AuCuSn2 (#1), neutral Sn_i center, 24 atoms per supercell by r2SCAN → largest shift of a host atom 2.596 Å
CsBiO2 (#15), neutral Cu_i center, 32 atoms per supercell by HSE06 → largest shift of a host atom 1.171 Å
SnSTe (C2), neutral H interstitial, 24-atom cell by r2SCAN → largest shift of a host atom 0.459 Å
La2YNi (Pnma), neutral La interstitial, 32-atom cell by PBEsol → largest shift of a host atom 0.502 Å